Simulation summary

DD-PBE0 on HSE06 geometries run on α-Al2O3 (R-3c, No. 167), nearest-neighbor Zn_Al–Zr_Al pair, charge +1, spin 1/2, about C1 symmetry, nucleus: Al with 6 O at 1.85 to 1.96 Å, 1.93 Å from the atom with the most spin finished: ²⁷Al quadrupolar coupling constant = 4.34 MHz, atomic spin population (Voronoi partitioning) = -0.005 electrons
DFT-HSE06 run on wurtzite AlN (P63mc, No. 186), point defect Tc_Al, charge +1, spin 1/2, about Cs symmetry, nucleus: Al with 4 N at 1.86 to 1.95 Å, 2.93 Å from the atom with the most spin finished: ²⁷Al quadrupolar coupling constant = 8.17 MHz, asymmetry parameter η = 0.46, atomic spin population (Voronoi partitioning) = 0.010 electrons, s contribution to the site's PAW-sphere spin magnetisation = 0.003 electrons, spin-up minus spin-down p occupation in the atom's PAW sphere = 0.004 electrons, d-projected spin magnetization within the atom's PAW sphere = 0.003 electrons
PBEsol on HSE06 geometries run on monoclinic ZrO2 (P21/c, No. 14), nearest-neighbor Al_Zr–N_O pair, charge +3, spin 1/2, on the O site with 3 Zr at a mean 2.09 Å, about C1 symmetry, nucleus: Al with 4 O at 1.81 to 1.89 Å and 1 N at 1.92 Å, part of the defect, 1.92 Å from the atom with the most spin finished: ²⁷Al quadrupolar coupling constant = 10.6 MHz, atomic spin population (Voronoi partitioning) = 0.013 electrons